Calculated properties

At the r2SCAN level, LiTlHgF6 (P-31c) shows a ΔE(VB1–VB2) of 0.00 eV.
According to r2SCAN+rVV10, RbAuGeSe₃ (C2/m, no. 12) has a ΔE(VB1–VB2) of 0.03 eV.